Calculated properties

We ran hybrid DFT (HSE06) on TiAuB (space group P-3m1) (remark: doubtful: it includes the strain energy of another functional's geometry) and found that its heat of formation is -0.7 eV per atom.
When SrNiIn (space group Pnma) is calculated with DFT (LDA) (remark: doubtful: it includes the strain energy of another functional's geometry), the heat of formation is -0.3 eV per atom.
When YCoOsGe2 (space group I-4m2) is calculated with AM05, the heat of formation is -0.5 eV per atom.
When HgInGa4Se8 (space group P-42m) is calculated with BLYP (remark: doubtful: it relaxed to a cell whose proportions differ from the given one's by over 8%), the heat of formation is -0.6 eV per atom.
When AgCu2AsSe4 (space group I-42m) is calculated with SG4, the heat of formation is -0.1 eV per atom.
When NaMnAsO4 (space group I-4) is calculated with hybrid DFT (HSE06), the heat of formation is -1.7 eV per atom.
We ran DFT (r2SCAN) on InAl3P3N (space group Pmm2) and found that its heat of formation is -0.6 eV per atom.
We ran rev-vdW-DF2 on monoclinic VTe2 and found that its heat of formation is -0.3 eV per atom.
When Ir5Al6 (space group Immm) is calculated with hybrid DFT (HSE06) (remark: doubtful: it includes the strain energy of another functional's geometry), the heat of formation is -1.1 eV per atom.
We ran PBEsol+D3(BJ) on Au3Cu2 (space group P-3m1) and found that its heat of formation is 0.1 eV per atom.
When Ga3B4As4Sb3 (space group R3m) is calculated with SG4 (remark: doubtful: it includes the strain energy of another functional's geometry), the heat of formation is 0.2 eV per atom.
We ran MACE-MPA-0 (machine-learned potential) on BaAg2SnSe4 (space group P2) and found that its heat of formation is -0.7 eV per atom.
When Fe3Co3Pd2 (space group Fmmm) is calculated with SevenNet-l3i5 (machine-learned potential), the heat of formation is 0.0 eV per atom.
When Ta4AuC2As (space group P-6m2) is calculated with MS-PBEl (remark: doubtful: it includes the strain energy of another functional's geometry), the heat of formation is -0.5 eV per atom.
When BaSrH2Br4 (space group P1) (P1 order with 67% unlike pairs) is calculated with hybrid DFT (HSE06), the heat of formation is -1.8 eV per atom.
When Zr6SiAs2 (space group P-62m) is calculated with DFT (LDA) (remark: doubtful: it includes the strain energy of another functional's geometry), the heat of formation is -1.0 eV per atom.